Within ωB97M-V with measured sublimation enthalpies, the reaction MoO2F2(g) + 3/2 N2H4(g) → Mo(s) + 3/2 N2(g) + 2 H2O(g) + 2 HF(g) (remark: this method missed its lab check) is found to have a ΔH_rxn(298 K) of -2.32 eV.

polar Pca2₁ ZrO2 containing Sc on 6.25% of cation sites together with compensating O-site vacancies on 1.56% of O sites ((111) layer under equibiaxial strain of +2%, one Zr30Sc2O63 special quasi-random cell, domain-wall-free polarization reversal through the tetragonal phase) was studied in r²SCAN+rVV10, where its average volume per cation in the transition-state structure equals 34.45 Å³ and its computed E_gap (at the transition state) equals 4.18 eV.

the reaction H2* → 2 H* on Al-terminated θ-CuAl2(001) was studied in r²SCAN+rVV10//rev-vdW-DF2 (remark: not checked against measurements), where its ΔE_r (each adsorbed species calculated separately) equals -0.10 eV.

The O interstitial (O(i)) in dinickel silicide (Ni2Si) (Pnma) (most stable position, O coordination: 2 Si + 4 Ni, O source: O2(g)) was studied in RPBE on rescaled r²SCAN geometries (remark: not checked against measurements), where its heat of solution without zero-point correction equals 0.45 eV and its solution energy including r2SCAN zero-point energy equals 0.47 eV.

Within PBEsol ΔSCF on r²SCAN+rVV10 geometries, a Si atom (bonded to 3 C and N) of intact adsorbed SiMe3(NMe2) on clean Si(100)-p(2×2) with buckled dimers (at a coverage of 0.85/nm²) (remark: not checked against measurements) is found to have a Si 2p3/2 binding energy minus that of Si coordinated by one N and 3 C in gas-phase N-(trimethylsilyl)dimethylamine of 0.73 eV.

Within ωB97M-V//ωB97X-D3(BJ), the gas-phase dissociation Si(OH)2(OMe)2 → Si(OH)(OMe)2 + OH (remark: not checked against measurements) is found to have a BDE at 0 K of 5.93 eV.

gaseous NbOBr (name: bromooxoniobium) was studied in B2GP-PLYP-D3(BJ)//ωB97X-D3(BJ) (remark: the singlet is spin-contaminated, so the true gap is probably about twice this), where its singlet–triplet electronic energy gap (E_S − E_T) equals 0.28 eV.

Within r²SCAN-D4//PBE0-D3(BJ), the gas-phase reaction WF → W + F (remark: a ground state's spin is unsure) is found to have a bond dissociation energy at 298 K (as an enthalpy) of 520.9 kJ/mol.